First-principles data

Formula & Space group & System & Functional & Remark & Ordinary weak-field Hall coefficient at 295 K (negative if electron-like) (field along a) [×10⁻¹⁰ m³/C] & Ordinary weak-field Hall coefficient at 295 K (negative if electron-like) (field along b) [×10⁻¹⁰ m³/C] & Ordinary weak-field Hall coefficient at 295 K (negative if electron-like) (field along c) [×10⁻¹⁰ m³/C] & Ordinary weak-field Hall coefficient at 295 K (negative if electron-like) (averaged over directions) [×10⁻¹⁰ m³/C] \\
\hline
LaAu & Cmcm & r2SCAN structure, axes a < c < b & LAK + Boltzmann transport with a constant relaxation time & the same calculation in r2SCAN missed its lab check on Hall coefficients for a constant mean free path; the mean Hall coefficient's sign depends on the scattering that is assumed & -2.40 & -2.22 & -1.94 & -2.18 \\